Calculated properties

* Zn2Rb2H4ClF (I4/mmm): r2SCAN+SOC volume per atom 15 Å3/atom
* GaNb2 (I4/mmm): r2SCAN-L heat of formation -0.2 eV atom⁻¹